Calculated properties

With LAK on r2SCAN geometries, we obtain for a Ga atom (bonded to 4 O; 3.61 Å from the defect) at interstitial H (charge +1; as a hydroxyl; nearest metals Ga at 2.3 Å, Zn at 2.6 Å, Zn at 2.6 Å, Ga at 3.0 Å and Zn at 3.3 Å) in Ga-Zn-O in the amorphous phase (Ga:Zn at. ratio 2:1) (remark: such values missed their lab check; a learned potential made the glass) a C_Q(⁷¹Ga) of -19.0 MHz. Calculations on a Ga atom (bonded to 4 O; 2.88 Å from the defect) at an O vacancy (charge 0; the missing O was bonded to 3 Ga; nearest metals Ga at 1.6 Å, Ga at 1.7 Å, Ga at 2.3 Å, Ga at 2.9 Å and Ga at 3.1 Å) in In-Ga-O in the amorphous phase (In:Ga at. ratio 1:2) with LAK on r2SCAN geometries (remark: such values missed their lab check; a learned potential made the glass) yield a C_Q(⁷¹Ga) of -19.8 MHz. With LAK on r2SCAN geometries, we obtain for a Ga atom (with a share of the trapped electrons; neighbours O at 1.87, 1.89 and 1.91 Å; nearest metal Ga at 2.42 Å; 1.61 Å from the defect) at an O vacancy holding one H (charge -1; as H on metal; the missing O was bonded to 2 Ga and 1 Zn; nearest metals Ga at 1.6 Å, Ga at 1.6 Å, Zn at 2.3 Å, Ga at 2.9 Å and Ga at 3.1 Å) in Ga-Zn-O in the amorphous phase (Ga:Zn at. ratio 5:1) (remark: such values missed their lab check; a learned potential made the glass; metals trap two of the electrons) a C_Q(⁷¹Ga) of -24.3 MHz and a quadrupolar asymmetry of 0.46. With LAK on r2SCAN geometries, we obtain for a Ga atom (bonded to 5 O at 1.89 to 1.96 Å) in amorphous Ga2O3 (defect-free, quenched sample 8) (remark: such values missed their lab check; a learned potential made the glass) a C_Q(⁷¹Ga) of -17.6 MHz. With r2SCAN with semicore states, we obtain for a Ga atom (bonded to 4 O at 1.81 to 1.86 Å) in amorphous mixed oxide of indium, gallium and zinc in the atomic proportions 2:3:1 (defect-free quenched configuration #6) (remark: such values missed their lab check; a learned potential made the glass) a C_Q(⁷¹Ga) of -12.3 MHz. Calculations on a Ga atom (bonded to 5 O at 1.90 to 1.96 Å) in In-Ga-O in the amorphous phase (In:Ga at. ratio 1:5) (defect-free quenched configuration #8) with LAK on r2SCAN geometries (remark: such values missed their lab check; a learned potential made the glass) yield a C_Q(⁷¹Ga) of 14.7 MHz. With HSE06 on r2SCAN geometries, we obtain for a Ga atom (with a share of the trapped electrons; neighbours O at 1.92, 1.96 and 1.98 Å; nearest metal In at 2.78 Å; 1.61 Å from the defect) at an O vacancy (charge 0; the missing O was bonded to 3 In and 1 Ga; nearest metals Ga at 1.6 Å, In at 1.8 Å, In at 2.6 Å, In at 2.7 Å and Ga at 3.2 Å) in amorphous mixed oxide of indium, gallium and zinc in the atomic proportions 1:4:1 (remark: such values missed their lab check; a learned potential made the glass) a C_Q(⁷¹Ga) of -20.6 MHz and a quadrupolar asymmetry of 0.35. Calculations on a Ga atom (bonded to 4 O at 1.81 to 1.86 Å) in amorphous mixed oxide of indium, gallium and zinc in the atomic proportions 3:1:1 (defect-free quenched configuration #6) with LAK on r2SCAN geometries (remark: such values missed their lab check; a learned potential made the glass) yield a C_Q(⁷¹Ga) of 15.6 MHz. Calculations on a Ga atom (neighbours O at 1.82, 1.85 and 1.90 Å; H at 1.64 Å; nearest metal Ga at 3.03 Å; 1.64 Å from the defect) at an O vacancy holding one H (charge -1; as H on metal; the missing O was bonded to 1 Ga and 2 Zn; nearest metals Ga at 1.8 Å, Zn at 1.9 Å, Zn at 2.5 Å, Ga at 2.9 Å and Zn at 3.4 Å) in amorphous mixed oxide of indium, gallium and zinc in the atomic proportions 1:3:6 with HSE06 on r2SCAN geometries (remark: such values missed their lab check; a learned potential made the glass; it may ionize in a larger cell; metals trap two of the electrons, and in HSE06 such forms are almost never as stable as charge +1) yield a C_Q(⁷¹Ga) of 16.2 MHz and a quadrupolar asymmetry of 0.58. With LAK on r2SCAN geometries, we obtain for a Ga atom (bonded to 4 O; 2.82 Å from the defect) at an O vacancy holding one H (charge +1; as H on metal; the missing O was bonded to 3 Ga; nearest metals Ga at 1.9 Å, Ga at 2.4 Å, Ga at 2.8 Å, Zn at 2.9 Å and Zn at 3.4 Å) in Ga-Zn-O in the amorphous phase (Ga:Zn at. ratio 1:1) (remark: such values missed their lab check; a learned potential made the glass) a C_Q(⁷¹Ga) of -19.9 MHz. Calculations on a Ga atom (bonded to 5 O at 1.88 to 2.06 Å) in In-Ga-O in the amorphous phase (In:Ga at. ratio 2:1) (defect-free quenched configuration #4) with r2SCAN with semicore states (remark: such values missed their lab check; a learned potential made the glass) yield a C_Q(⁷¹Ga) of -25.2 MHz. Calculations on a Ga atom (bonded to 5 O; 2.45 Å from the defect) at interstitial H (charge +1; as a hydroxyl; nearest metals Ga at 2.4 Å, In at 2.6 Å, Ga at 2.7 Å, Ga at 2.7 Å and In at 3.2 Å) in amorphous In-Ga-Zn oxide (In:Ga:Zn = 3:2:1) with LAK on r2SCAN geometries (remark: such values missed their lab check; a learned potential made the glass) yield a C_Q(⁷¹Ga) of -17.4 MHz.